Simulation summary

## tetragonal VNi (#141)
r2SCAN results
energy of formation: -0.1 eV/atom

## monoclinic rubidium tantalate (#12)
r2SCAN+rVV10 results
energy of formation: -2.9 eV/atom